First-principles data

| Crystal | Case | Theory | Remark | log10 θ_eq of the intact molecule at 250 °C, neglecting reactions |
|---|---|---|---|---|
| W(110) (clean surface) | 1-octanethiol adsorbed, lateral cell area 1.48 nm², under 10 Pa of gas | transition-state theory on rev-vdW-DF2//r2SCAN+rVV10 | this method missed its lab check on desorption | 0.0 |
| OH-terminated amorphous Al₂O₃ (7.2 OH nm⁻²) | bis(tert-butylimido)bis(dimethylamido)molybdenum adsorbed on a full inhibitor layer of butylphosphonic acid (bound by BuPO3H2 + OH* → PC4H10O3* + H2O; 5.4 per nm²), lateral cell area 1.11 nm², under 10 Pa of gas | transition-state theory on optB88-vdW//r2SCAN+rVV10 | not checked against measurements; crowded by its periodic images; one patch of a glass that a learned potential made; the reference layer relaxed to a lower form; the slab has a lower form; with estimated vibrations | -5.7 |
| methyl-functionalized amorphous SiO₂ (model of SiOCH) with 2.8 Si-CH₃/nm² and 1.4 OH/nm² | dicarbonyl(cyclopentadienyl)cobalt adsorbed, lateral cell area 1.45 nm², under 10 Pa of gas | transition-state theory on r2SCAN+rVV10 | not checked against measurements; one patch of a glass that a learned potential made; the slab may have a lower form | -7.3 |
| Cu(111) (clean surface) | HfCl4 adsorbed on a full inhibitor layer of acetic acid (bound by AcOH → C2H3O2* + ½ H2; 6.7 per nm²), less one molecule per cell,, lateral cell area 1.48 nm², under 10 Pa of gas | transition-state theory on r2SCAN+rVV10 | not checked against measurements; the inhibitors move aside, over an unknown barrier; with estimated vibrations | 0.0 |
| Ru(0001) (clean surface) | bis(ethylcyclopentadienyl)ruthenium adsorbed on a full inhibitor layer of pyridine (bound by pyridine → pyridine*; 2.5 per nm²), lateral cell area 1.57 nm², under 10 Pa of gas | transition-state theory on optB88-vdW//r2SCAN+rVV10 | not checked against measurements; with estimated vibrations | -5.0 |
| TiN(100) (clean surface) | bis(cyclopentadienyl)dihydridomolybdenum adsorbed on a full inhibitor layer of acetic acid (bound by AcOH → C2H3O2* + ½ H2; 5.6 per nm²), lateral cell area 1.78 nm², under 10 Pa of gas | transition-state theory on optB88-vdW//r2SCAN+rVV10 | not checked against measurements; with estimated vibrations | -7.7 |
| amorphous Si3N4 with 4.3 NH2 and 4.3 NH per nm² | (cyclopentadienyl)tris(dimethylamido)hafnium adsorbed on a full inhibitor layer of acetylacetone (enol) (bound by Hacac + NH2* → C5H7O2* + NH3; 3.4 per nm²), less one molecule per cell,, 1.16 nm² cell, gas at 10 Pa | transition-state theory on optB88-vdW//r2SCAN+rVV10 | not checked against measurements; one patch of a glass that a learned potential made; the slab has a lower form; with estimated vibrations | -4.9 |
| OH-terminated amorphous HfO₂ (6.7 OH nm⁻²) | tetrakis(dimethylamido)hafnium adsorbed on a full inhibitor layer of 1,2,4-triazole (bound by triazole + OH* → C2H2N3* + H2O; 4.2 per nm²), lateral cell area 1.19 nm², under 10 Pa of gas | transition-state theory on r2SCAN+rVV10 | not checked against measurements; one patch of a glass that a learned potential made; with estimated vibrations | -5.5 |
| Mo(110) (clean surface) | tetrakis(dimethylamido)molybdenum adsorbed on a full inhibitor layer of bis(dimethylamino)dimethylsilane (bound by SiMe2(NMe2)2 → SiC6H17N2* + ½ H2; 2.0 per nm²), less one molecule per cell,, lateral cell area 1.54 nm², under 10 Pa of gas | transition-state theory on optB88-vdW//r2SCAN+rVV10 | not checked against measurements; the inhibitors move aside, over an unknown barrier; with estimated vibrations | -2.2 |